Simulation summary

We ran HSE06 on Rb2P3 (Fmmm) and found that its valence band complexity factor N_v*K* from HSE06 is 1.1, its HSE06 hole effective mass along the lightest direction is 0.49 m_0, its HSE06 hole effective mass along the heaviest direction is 1.40 m_0, its smallest HSE06-calculated vertical energy distance from the hole band to the next band near the VB edge is 0.77 eV, its assured HSE06 complexity factor for holes is 1.1 and its assured m*_DOS,h (HSE06) is 0.83 m_0.